At the r²SCAN+SOC level, rhombohedral Hf$_2$GaC (#160) (pressurized to 6 GPa) shows a mean Fermi velocity of 6.299 10⁵ m/s.

According to HSE06, tetragonal NbMnPt$_4$Al$_2$ (#123) (remark: not the ground state) has a net moment of 0.14 μB per atom.

According to LDA, Sn2Cd3SeTe4 (I4mm) (remark: doubtful: it includes the strain energy of another functional's geometry) has an energy of formation of -0.27 eV per atom.

At the rVV10 level, orthorhombic Ge$_2$H$_6$O$_2$S (#63) (uniaxial strain ε = -1.5% along [010]) shows a volume of 13.6 Å³ per atom.